DFT (PBEsol) run on (100) Al2As5B3 surface in #5, 4.1 Å film finished: E_vac − E_CBM = 4.2 eV
DFT (LDA) run on (010) IIn surface in #63, 6.2 Å film (remark: doubtful: it includes the strain energy of another functional's geometry) finished: surface energy γ = 0.2 J/m²
DFT (PBEsol) run on In2NP in #156 finished: unit cell dimension a = 3.812 Å, unit-cell edge length c = 6.373 Å
PW91 run on (001) B20 NiSi surface, 8.9 Å film finished: surface energy γ = 1.0 J/m²
DFT (PBE) run on (001) FeKSe2 surface in #15, 7.8 Å film (remark: not the ground state) finished: surface energy γ = 0.4 J/m²
DFT (LDA) run on Ag3SbO4 in P-43n finished: density of states N(E) averaged over approximately EF ± 0.4 eV = 0.365 states/eV per atom
PBE+rVV10L run on Al4Ti, (001) slab, about 10 Å thick ({310} on the underlying cubic axes), with Ga for the outermost Al finished: vacuum work function = 4.1 eV
PET-OMAD-S+D3(BJ) (machine-learned potential) run on As2O3 in #14, 2D sheet, 2 layers (remark: doubtful) finished: cleaving energy = 0.5 J/m²